[DD-r2SCAN] 4H-silicon carbide, C-site Al (Al_C), at a hexagonal (h) C lattice site, total spin moment 1 μB in the 0 charge state and 0 μB in the -1 charge state, a metastable rather than ground state in the -1 charge state (remark: the same atoms are lower as another defect): configuration-coordinate difference ΔQ between the q = 0 and q = -1 equilibrium geometries = 0.79 amu^½ Å, maximum displacement of any atom between the q = 0 and q = -1 geometries = 0.07 Å
[HSE06 hybrid DFT] a Si vacancy near the interface of SiO2 on 4H-SiC(11-20), 0.7 Å into the 4H-SiC from interface 1, at a site bonded to 3 C + 1 O (remark: one site in one model; one charge is only metastable; the defect moves or rebonds away from this site; includes a wider rearrangement of the stack; its rebonding leaves an atom further out short of a bond; this method missed its lab check; includes rebonding): configuration-coordinate difference ΔQ between the -1 and -3 charge states = 20.4 amu^½ Å